hafnium tetraiodide (P-1), neutral Hf vacancy, 30-site supercell, μ_Hf at the Hf-rich limit; r²SCAN+D3(BJ); formation enthalpy: 6.55 eV
GdFeSi (P4/nmm), neutral Fe vacancy, 24-atom supercell, referenced to the pure elements; MACE-MPA-0 (machine-learned potential); formation enthalpy: 1.15 eV
Ga8TeSe3S4 (Pm), neutral Te-on-Se antisite (site 2 of 3), 32-atom supercell, referenced to the pure elements; HSE06+D3(BJ) (remark: doubtful: it includes the strain energy of another functional's geometry); formation enthalpy: 0.65 eV
Fr3LuF6 (I4/m), neutral Fr vacancy (8-fold site), 30-atom supercell, referenced to the pure elements; hybrid DFT (HSE06) (remark: doubtful: it includes the strain energy of another functional's geometry); formation enthalpy: 7.06 eV
Al7As4Sb3 (Imm2), neutral Al-on-As antisite (site 2 of 2), 28-atom supercell, referenced to the pure elements; LAK (remark: doubtful: it includes the strain energy of another functional's geometry); formation enthalpy: 3.78 eV
WNi3 (I4/mmm), neutral Ni vacancy (site 1 of 2), 36-atom cell, W-rich; SevenNet-l3i5 (machine-learned potential); formation enthalpy: 1.35 eV
In3Al3P2Sb4 (P1), neutral P vacancy (next to 2 Al and 2 In), 24-atom supercell, referenced to the pure elements; hybrid DFT (HSE06) (remark: doubtful: it includes the strain energy of another functional's geometry); formation enthalpy: 3.09 eV
Li2CaHfF8 (I-4), neutral interstitial H atom, 24-atom supercell, referenced to the pure elements; r²SCAN+rVV10; formation enthalpy: 2.68 eV
LaYAgZn (P4mm), neutral Ag self-interstitial, 32-atom supercell, referenced to the pure elements; r²SCAN+SOC (remark: doubtful: it includes the strain energy of another functional's geometry); formation enthalpy: 1.32 eV
Al4Ti3C6 (R-3m), neutral Al-on-Ti antisite (site 1 of 2), 52-atom supercell, referenced to the pure elements; DFT (r2SCAN); formation enthalpy: 3.32 eV
Nb10Ge7 (P-31m), neutral interstitial H atom, 34-site supercell, μ_Nb at the Nb-rich limit; TM (remark: doubtful: it includes the strain energy of another functional's geometry); formation enthalpy: -0.19 eV
CaCu2SiS4 (I-42m), neutral Ca vacancy, 32-atom supercell, referenced to the pure elements; DFT-PBEsol (remark: doubtful); formation enthalpy: 4.69 eV
Sr2AgCuAs2 (P-6m2), neutral Ag-on-Cu antisite, 24-atom cell, from the pure elements; MACE-MPA-0+D3(BJ) (machine-learned potential); formation enthalpy: -0.17 eV
TaNbRu4Co2 (Pmm2), neutral Co-on-Ta antisite, 32-atom supercell, referenced to the pure elements; TM (remark: doubtful: it includes the strain energy of another functional's geometry); formation enthalpy: 2.16 eV
TiCoSn (P63/mmc), neutral Co vacancy, 36-atom cell, from the pure elements; DFT (r2SCAN); formation enthalpy: -0.06 eV
Hf4S5Se2Te (Cm), neutral S vacancy (site 2 of 5), 24-atom supercell, referenced to the pure elements; MACE-MPA-0 (machine-learned potential) (remark: doubtful: it includes the strain energy of another functional's geometry); formation enthalpy: 3.55 eV
HfZrCSb (P-3m1), neutral C self-interstitial, 32-atom supercell, referenced to the pure elements; hybrid DFT (HSE06) (remark: doubtful: it includes the strain energy of another functional's geometry); formation enthalpy: 2.11 eV
Cs2V5O13 (I4mm), neutral interstitial Ne atom, 40-atom supercell, referenced to the pure elements; DFT-PBEsol; formation enthalpy: 0.03 eV
La2Ru3Ni (R-3m), neutral Ru-on-La antisite, 24-atom supercell, referenced to the pure elements; DFT (r2SCAN); formation enthalpy: 2.96 eV
Al3B3N5P (Cm), neutral Al-on-B antisite (next to 3 N), 36-atom cell, from the pure elements; rev-vdW-DF2 (remark: doubtful: the cells may differ in a second way, such as a distortion that only some of them made, so their differences needn't come from the stated change); formation enthalpy: -2.35 eV
Tl2PbHfSe4 (C2/c), neutral Pb-on-Tl antisite, 32-atom supercell, referenced to the pure elements; MS0 (remark: doubtful: it includes the strain energy of another functional's geometry); formation enthalpy: 1.16 eV
SrAg5 (F-43m), neutral interstitial O atom, 24-site supercell, μ_Ag at the Ag-rich limit; N12 (remark: doubtful: it includes the strain energy of another functional's geometry); formation enthalpy: -1.45 eV
Ti2TaAl9 (Fmmm), neutral Al vacancy (site 2 of 4), 36-atom cell, from the pure elements; hybrid DFT (HSE06) (remark: doubtful: it includes the strain energy of another functional's geometry); formation enthalpy: 2.91 eV
Al7P5As2 (Cm), neutral Al vacancy (site 1 of 7), 42-atom supercell, referenced to the pure elements; DFT (r2SCAN); formation enthalpy: 5.43 eV